DFT results

## amorphous In-Ga-Zn-O (In:Ga:Zn = 2:2:1), In atom (bonded to 5 O at 2.04 to 2.24 Å), defect-free, quenched sample 3
HSE06 on r2SCAN geometries results
remark: such values missed their lab check, which had only other elements; a learned potential made the glass
¹¹⁵In quadrupolar coupling constant C_Q: 203 MHz

## adsorbed SiH4 on bare Au(111), coverage 0.86 per nm², intact
r2SCAN+rVV10 results
remark: the real surface's reconstruction is left out
surface distortion energy: 0.00 eV
deformation energy of the adsorbate: 0.00 eV
interaction energy of the strained adsorbate and surface in the distortion/interaction analysis: -0.33 eV
dispersion component of the adsorption energy from the nonlocal correlation functional: -0.21 eV
adsorption-induced change in zero-point energy: 0.01 eV
top harmonic vibrational wavenumber of the adsorbate: 2214 1/cm

## HfO2 (polar orthorhombic, Pca2_1) co-doped with Al on 3.12% and Gd on 3.12% of cation sites, with charge-compensating vacancies on 1.56% of the O sublattice, stress-free, one quasi-random Hf30AlGdO63 cell, uniform polarization reversal with oxygen crossing the cation planes, through Pbcm
r2SCAN+rVV10 results
mean displacement of the anion sublattice relative to the cation sublattice: 0.735 Å
mean effective charge of an anion over its switching displacement: -2.02 e

## gaseous MnI, name: manganese monoiodide
ωB97X-D3(BJ) results
zero-point vibrational energy (ZPVE): 0.015 eV
harmonic frequency: 247 1/cm